First-principles data

1. Nb3W2Mo2(10-11) (space group R-3m, #166), 7.7 Å film: HISS (remark: doubtful: it includes the strain energy of another functional's geometry) surface energy per unit area 3.71 J/m2
2. MgSc2Ir(110) (space group P4/mmm, #123), 13.2 Å film: TM (remark: doubtful: it includes the strain energy of another functional's geometry) surface energy per unit area 1.39 J/m2
3. RuRh5Al6(001) (space group Immm, #71), 12.6 Å film: HSE03 (remark: doubtful: it includes the strain energy of another functional's geometry) surface energy per unit area 2.26 J/m2
4. MgVN2 (space group R-3m), (10-10) surface, 6.7 Å film: r2SCAN+D3(BJ)-ATM (remark: doubtful: it includes the strain energy of another functional's geometry) surface energy per unit area 2.77 J/m2
5. TiCoNiGa(110) (space group F-43m, #216), 6.1 Å film: r²SCAN (remark: doubtful: it includes the strain energy of another functional's geometry) surface energy per unit area 2.12 J/m2
6. TaPtAl(110) (space group F-43m, #216), 19.1 Å film: r²SCAN surface energy per unit area 2.61 J/m2
7. HoCo2Si2(100) (space group I4/mmm, #139), 5.7 Å film: PET-OMat-S (machine-learned potential) surface energy per unit area 2.04 J/m2
8. Au4Cu(100) (space group I4/m, #87), 6.4 Å film: HSE (remark: doubtful: it includes the strain energy of another functional's geometry) surface energy per unit area 1.16 J/m2 [experimental value: Cu0.2Au0.8 (alloy): mean surface energy 1.14 J/m² (1123 K)]
9. NbWPd2Si2(010) (space group P2_1/m, #11), 3.7 Å film: r2SCAN+SOC (remark: doubtful: it includes the strain energy of another functional's geometry) surface energy per unit area 2.10 J/m2
10. Li2TeS3(010) (space group P2_1/c, #14), 11.3 Å film: MACE-MPA-0+D3(BJ) (machine-learned potential) surface energy per unit area 0.99 J/m2
11. Mg3ZnO4(100) (space group Imm2, #44), 3.5 Å film: HSE surface energy per unit area 1.16 J/m2
12. Ti6BP2(10-10) (space group P-62m, #189), 11.3 Å film: BLYP (remark: doubtful: it includes the strain energy of another functional's geometry) surface energy per unit area 1.84 J/m2
13. MgScNi(10-10) (space group P-62m, #189), 6.1 Å film: r²SCAN surface energy per unit area 1.35 J/m2
14. Ni2VP3 (space group Pmc21), (110) surface, 9.0 Å film: MACE-MPA-0 (machine-learned potential) surface energy per unit area 1.15 J/m2
15. VMo (space group P4/nmm), (100) surface, 12.2 Å film: MACE-MPA-0 (machine-learned potential) (remark: doubtful: the cells may differ in a second way, such as a distortion that only some of them made, so their differences needn't come from the stated change) surface energy per unit area 3.19 J/m2
16. Y4AgZn(110) (space group P4/mmm, #123), 12.5 Å film: PET-OMAD-S (machine-learned potential) surface energy per unit area 0.93 J/m2